First-principles data

Mn4Rh4Co3IrSi4 [P-43m, cubic] by r2SCAN+rVV10 (remark: doubtful: it includes the strain energy of another functional's geometry) => energy relative to the composition-weighted average of MnRhCoSi and MnRhIrSi in their F-43m forms -2.978 meV atom⁻¹